DFT results

When an O vacancy with added N near the interface of monoclinic HfO2(001) on amorphous SiO2 (0.6 Å into the amorphous SiO2 from interface 1) is calculated with TASK (remark: one site in one model; a metastable level in HSE06; the defect moves or rebonds away from this site; includes a wider rearrangement of the stack; the same calculation in HSE06 missed its lab check), the transition level above valence band of monoclinic HfO2 (+1/0) is 2.36 eV.